Crystal, Space group, Case, Method, Remark, Result
reaction hfac* + HI* → Hhfac* + I* on Ru(0001), -, "Hhfac: hexafluoroacetylacetone (enol), hfac: hexafluoroacetylacetonate", harmonic transition-state theory on rev-vdW-DF2, this method missed its lab check on barriers; a lower minimum lies just before the saddle, "log10 of the forward rate constant in s⁻¹ at 200 °C, per site at unit coverages 13.0; log10 of the forward rate constant in s⁻¹ at 300 °C, per site at unit coverages 13.1; log10 of the forward rate constant in s⁻¹ at 400 °C, per site at unit coverages 13.1"
a-HfO2 functionalized with OH at 6.7 groups/nm², -, "C atom (bonded to 4 C) of intact adsorbed tBuCOOH, areal coverage of 0.84 per square nanometer", PBEsol ΔSCF on r2SCAN+rVV10 geometries, "not checked against measurements; one small patch, and a learned potential made the glass; at best metastable, as a reacted form is lower", core-level C 1s binding-energy shift (relative to C bonded to 4 C in gaseous tBuCOOH) -0.84 eV
AlHf, Cmcm, hafnium-on-aluminum antisite defect, r2SCAN, -, point-defect relaxation volume from a 192-site supercell calculation 9.0 Å^3; shortest defect–Al distance 2.74 Å; displacement of the Hf defect atom from its site center 0.10 Å
β-Si3N4(0001) surface with 6.0 NH2 and 6.0 NH groups per nm², -, "Hf atom (bonded to 4 O, and to N of the surface) of intact adsorbed Hf(OEt)4, areal coverage of 0.67 per square nanometer", HSE06 ΔSCF on r2SCAN+rVV10 geometries, not checked against measurements; less sure for a transition metal in a compound, core-level Hf 4f7/2 binding-energy shift (relative to Hf bonded to 4 O in gaseous Hf(OEt)4) -1.29 eV